First-principles data

Formula & Symmetry & System & Functional & Longest distance from Al to its first shell of neighbours [Å] & Mean transverse strain [%] \\
\hline
AlN3ScY & Cm & uniaxial strain ε = +3% along [010] & r2SCAN & 2.242 & -0.758 \\